Formula	Space group	Case	Functional	Remark	Activation energy of diffusion at a fixed vacancy concentration [eV]
hexagonal CMo	P-6m2, hexagonal	vacancy-mediated migration of vanadium, occupying the Mo lattice site, associated with a missing Mo atom	RPBE on r2SCAN geometries	the same calculation in r2SCAN missed its lab check	2.69